First-principles data

With DFT-HSE06, we obtain for a defect pair of an Ag dopant on a Zn site and an O vacancy defect in zincite (ZnO) (charge 0, spin 1/2, about Cs symmetry, nucleus: Zn with 3 O at 1.94 to 1.95 Å, 2.77 Å from the atom with the most spin, mean of 2 alike) (remark: this charge is never the stable one) a ⁶⁷Zn electric quadrupole coupling e²qQ/h of 34.5 MHz, an asymmetry parameter η of 0.06, a spin-up minus spin-down electron count in the atom's Voronoi cell of 0.139 electrons, a N<sub>s</sub>↑ − N<sub>s</sub>↓ in the atom's PAW sphere of 0.017 electrons, an atomic p spin population ρ<sub>p</sub> (PAW sphere) of 0.029 electrons and an atomic d spin population ρ<sub>d</sub> (PAW sphere) of 0.009 electrons.